First-principles data

According to DFT (r2SCAN), Zn2GeSiN4 (I-4) has an in-plane (ab) electron effective mass of 0.27 mₑ and a conduction-band effective mass along c of 0.27 mₑ.
At the r2SCAN+rVV10 level, Rb3UNp3S8 (R-3m) shows an absolute local spin moment on U including SOC of 2.02 Bohr magnetons, an absolute local spin moment on Np including SOC of 3.44 Bohr magnetons and a total spin magnetic moment with spin-orbit coupling of 13.49 μB per formula unit.
According to DFT (r2SCAN), La8IrZn2 (C2/m) has an unscreened Drude plasma energy of 2.26 eV, a smallest eigenvalue of the unscreened plasma frequency tensor of 1.97 eV, a lowest plasmon excitation energy of 10.87 eV, a −ε′/ε″ (633 nm) of 0.43, a total solar absorptance of an opaque surface of 35 % and a visible transmittance T_vis at a film thickness of 10 nm of 21 %.
According to r2SCAN+rVV10, K3NaPo2 (Ibam) has a formation energy per atom of -1.03 eV per atom.
According to r2SCAN shifted to the HSE06 gap, LaWO4F (C2/m) has a n_b(589 nm) of 1.74, a refractive index nearly perpendicular to (100) at a wavelength of 589 nm of 1.79 and a refractive index n for 589 nm light polarised at 6° to the c axis of 1.80.
According to DFT (r2SCAN), ScPd2Sn2 (Pmmn) has a number of 3d electrons per scandium atom in filled states of 1.7, a Sc 3d-band center vs. E_F (occupied states) of -2.49 eV, a number of 4d electrons per palladium atom in filled states of 9.3, a Pd 4d-band center vs. E_F (occupied states) of -3.78 eV, a number of 5s electrons per tin atom in filled states of 1.4 and a Sn 5s-band center vs. E_F (occupied states) of -7.76 eV.
According to r2SCAN+rVV10, cesium lithium yttrium bromide (Fm-3m) has an electric field gradient V_zz at Cs of 0.00 ×10²¹ V/m², an electric field gradient V_zz at Li of 0.00 ×10²¹ V/m², an electric field gradient V_zz at Y of 0.00 ×10²¹ V/m², an electric field gradient V_zz at Br of 10.0 ×10²¹ V/m², a (V_xx − V_yy)/V_zz at the Br site of 0.00 and an absolute value of the nuclear quadrupole coupling constant of bromine of 74.8 MHz.
According to DFT (r2SCAN), AuInSn (F-43m) has a number of 5d electrons per gold atom in filled states of 9.6, an Au 5d-band center vs. E_F (occupied states) of -5.46 eV, a number of 5s electrons per indium atom in filled states of 1.3, an In 5s-band center vs. E_F (occupied states) of -5.49 eV, a number of 5p electrons per indium atom in filled states of 1.9 and an In 5p-band center vs. E_F (occupied states) of -4.09 eV.